DFT results

crystal & space group & theory & net magnetization [μB/atom] \\
\hline
FeKO₃ & R-3 & HSE12 & 0.00 \\